[DFT-PBEsol] WMo2IrO8 (space group P2/m): formation energy = -1.68 eV per atom
[DFT-PBEsol] Pt3Se4 (space group C2/m): bulk modulus = 95 GPa